formula, case, theory, remark, "interfacial O–W contact density (O in the film, W in the electrode) [per nm²]", smallest interatomic separation between film-side O and electrode-side W [Å], "avg. contact length, film O to electrode W [Å]", "interfacial Ta–W contact density (Ta in the film, W in the electrode) [per nm²]", smallest interatomic separation between film-side Ta and electrode-side W [Å], "avg. contact length, film Ta to electrode W [Å]"
orthorhombic (Pca2_1) Hf0.5Zr0.5O2(001) ferroelectric capacitor with W(110) electrodes at zero bias, "8 cation planes thick, ordered alloy, bcc W strained to fit the film, abrupt single-domain model, polarization counted from cubic fluorite, with Ta in place of all the outermost cations and 1/2 O added for each outermost cation at its top interface, polarized toward the top interface, at the interface that the polarization points toward", r2SCAN+rVV10, not checked against measurements, 15.1, 2.00, 2.17, 29.0, 2.67, 3.26